Calculated properties

Compound & Case & Theory & Remark & Principal ¹¹⁵In hyperfine coupling constant of smallest magnitude [MHz] & Intermediate-magnitude principal value of the ¹¹⁵In hyperfine tensor [MHz] & A(¹¹⁵In) principal value (largest in magnitude) [MHz] \\
\hline
c-indium oxide & substitutional molybdenum on the indium site, charge +2, spin 1/2, on the In site with 6 O at a mean 2.19 Å, about C2 symmetry, nucleus: In with 6 O at 2.10 to 2.30 Å, 3.87 Å from the atom with the most spin, mean of 2 alike & HSE06 & the isotropic part lacks core polarization & 19.0 & 19.2 & 21.6 \\